| Crystal | Space group | Case | Functional | Lithium uptake in atoms per formula unit |
|---|---|---|---|---|
| LiTi2V2O6 (lithium titanium vanadium oxide) | C2/m | element: Li | the filling of voids (a learned potential's choice of filling) | 1 |
| MgV2O4 (magnesium vanadium oxide) | I41/a | element: Li | the filling of voids (a learned potential's choice of filling) | 1 |
| LiNiVO4 | Imma | element: Li | the filling of voids (a learned potential's choice of filling) | 1 |
| Y4Ga3 | P4/mmm | element: Li | the filling of voids (a learned potential's choice of filling) | 1 |
| Ca2Mn3O8 (calcium manganese oxide) | C2/m | - | the filling of voids (a learned potential's choice of filling) | 1 |
| SrGdVO4 | I4mm | element: Li | the filling of voids (a learned potential's choice of filling) | 1 |